Simulation summary

* InMe3 adsorbed on Si(100)-(2×1), with one H on each dimer atom, coverage 0.85 × 10¹⁴ cm⁻², molecular state: r²SCAN+rVV10 (remark: at best metastable, as a reacted form is lower in r2SCAN+rVV10) shortest bond from adsorbate In to surface H 2.24 Å